DFT results

r²SCAN predicts that Y3PdHg2 (P-3m1) has an electronic density of states near the Fermi level (within about 0.2 eV) of 0.487 states/eV per atom.
PBEsol predicts that VWSe<sub>2</sub>Te<sub>2</sub> (P3m1) has an electronic density of states near the Fermi level (within about 0.2 eV) of 0.252 states/eV per atom, a DOS spin polarization near E<sub>F</sub> of -29.01 % and a maximum local spin moment of 1.066 Bohr magnetons.
HSE06 predicts that ZrCo2Si2 (I4/mmm) has an electronic density of states near the Fermi level (within about 0.2 eV) of 0.294 states/eV per atom.
r²SCAN gives Ta<sub>4</sub>NiCo (I422) (+1% uniaxial strain along [001]) an electronic density of states near the Fermi level (within about 0.2 eV) of 0.894 states/eV per atom.
r²SCAN predicts that Zr<sub>2</sub>InN (P6<sub>3</sub>/mmc) (+0.75% uniaxial strain along [0001]) has an electronic density of states near the Fermi level (within about 0.2 eV) of 0.401 states/eV per atom, a strain energy per atom of 0.563 meV atom⁻¹ and a uniaxial stress σ (positive in tension) of 1.312 GPa.
PBEsol predicts that Ni5Sn (C2/m) has an electronic density of states near the Fermi level (within about 0.2 eV) of 1.242 states/eV per atom, a Voigt–Reuss–Hill shear modulus of 71.65 GPa, a VRH-averaged elastic modulus E of 192.3 GPa, a Poisson's ratio from the Hill-averaged bulk and shear moduli of 0.342, a longitudinal acoustic velocity (polycrystalline average) of 5.540 km/s and an aggregate shear-wave velocity V<sub>S</sub> of 2.716 km/s.
AM05 gives NiCo2In3 (P4/mmm) an electronic density of states near the Fermi level (within about 0.2 eV) of 0.669 states/eV per atom, a DOS spin polarization near E<sub>F</sub> of 2.30 % and a maximum local spin moment of 0.440 Bohr magnetons.
HISS predicts that ordered Ge<sub>0.1</sub>Sn<sub>0.9</sub> (R3m) (+1.5% biaxial strain in the (0001) plane) has an electronic density of states near the Fermi level (within about 0.2 eV) of 0.038 states/eV per atom, a strain energy per atom of 5.167 meV atom⁻¹ and a direction-averaged in-plane stress σ<sub>ip</sub> (positive for tension) of 1.626 GPa.
r²SCAN predicts that Hf<sub>2</sub>WN<sub>3</sub> (Immm) has an electronic density of states near the Fermi level (within about 0.2 eV) of 0.307 states/eV per atom.
r2SCAN+D4 gives Ca<sub>6</sub>Mg<sub>2</sub>C (Fm-3m) (remark: doubtful) an electronic density of states near the Fermi level (within about 0.2 eV) of 0.862 states/eV per atom.
HSE06 gives TiMoP2 (P-3m1) an electronic density of states near the Fermi level (within about 0.2 eV) of 0.315 states/eV per atom and an average band velocity magnitude at E<sub>F</sub> of 4.383 10⁵ m/s.
LDA gives NbTa2Mo (F-43m) an electronic density of states near the Fermi level (within about 0.2 eV) of 1.033 states/eV per atom and an average band velocity magnitude at E<sub>F</sub> of 6.112 10⁵ m/s.
OFR2 predicts that ordered Au<sub>2</sub>Sn<sub>0.5</sub>Si<sub>0.5</sub>Bi<sub>2</sub> (Pm) has an electronic density of states near the Fermi level (within about 0.2 eV) of 0.469 states/eV per atom.
r²SCAN predicts that V<sub>2</sub>Mn (I4/mmm) has an electronic density of states near the Fermi level (within about 0.2 eV) of 0.464 states/eV per atom and an average band velocity magnitude at E<sub>F</sub> of 5.122 10⁵ m/s.
r2SCAN+rVV10+SOC gives Mg<sub>2</sub>Zr<sub>2</sub>Zn (I4/mmm) an electronic density of states near the Fermi level (within about 0.2 eV) of 0.662 states/eV per atom.
HSE06+D3(BJ) gives NbS<sub>2</sub> (R-3m) (-0.5% biaxial strain in the (0001) plane) an electronic density of states near the Fermi level (within about 0.2 eV) of 0.438 states/eV per atom, an average band velocity magnitude at E<sub>F</sub> of 5.837 10⁵ m/s, a strain energy per atom of 0.624 meV atom⁻¹ and a direction-averaged in-plane stress σ<sub>ip</sub> (positive for tension) of -1.117 GPa.
PBEsol gives MgHfIr<sub>2</sub> (Fm-3m) an electronic density of states near the Fermi level (within about 0.2 eV) of 0.091 states/eV per atom, a Voigt–Reuss–Hill shear modulus of 103.5 GPa, a VRH-averaged elastic modulus E of 266.1 GPa, an elastic constant C<sub>11</sub> of 317.9 GPa, an elastic constant C<sub>12</sub> of 150.3 GPa and an elastic constant C<sub>44</sub> of 119.3 GPa.
rev-vdW-DF2 gives Ca<sub>2</sub>RhSi (Amm2) an electronic density of states near the Fermi level (within about 0.2 eV) of 0.582 states/eV per atom and an average band velocity magnitude at E<sub>F</sub> of 3.647 10⁵ m/s.
r²SCAN predicts that Al<sub>4</sub>N<sub>2</sub>PSb (Pm) (+0.5% uniaxial strain along [001]) has an electronic density of states near the Fermi level (within about 0.2 eV) of 0.105 states/eV per atom, a strain energy per atom of 0.155 meV atom⁻¹ and a uniaxial stress σ (positive in tension) of 0.656 GPa.
PBEsol gives TiRhPtIn (I-4m2) an electronic density of states near the Fermi level (within about 0.2 eV) of 0.519 states/eV per atom, an average band velocity magnitude at E<sub>F</sub> of 2.303 10⁵ m/s, a Voigt–Reuss–Hill shear modulus of 73.56 GPa, a VRH-averaged elastic modulus E of 196.6 GPa, an elastic constant C<sub>11</sub> of 244.5 GPa and an elastic constant C<sub>12</sub> of 182.0 GPa.
MS-B86bl gives LuSi (Cmcm) an electronic density of states near the Fermi level (within about 0.2 eV) of 0.440 states/eV per atom.
LDA predicts that SrAg<sub>2</sub>Al (R-3m) has an electronic density of states near the Fermi level (within about 0.2 eV) of 0.505 states/eV per atom and an average band velocity magnitude at E<sub>F</sub> of 6.974 10⁵ m/s.
r2SCAN+rVV10 predicts that Co<sub>7</sub>Ag (Fm-3m) has an electronic density of states near the Fermi level (within about 0.2 eV) of 0.932 states/eV per atom, a DOS spin polarization near E<sub>F</sub> of -68.65 % and a maximum local spin moment of 1.956 Bohr magnetons.
HSE06 gives Ta4Cr (R-3m) an electronic density of states near the Fermi level (within about 0.2 eV) of 0.841 states/eV per atom.